1. Ca3Y3P3TeS2 in Cm: DFT (PBEsol) bulk modulus B 66 GPa
2. RbZn2BO3Br2 in R32, S at the Br position, 1/8 substitution: DFT-LDA (remark: doubtful: it includes the strain energy of another functional's geometry) substitution energy E_sub 2.98 eV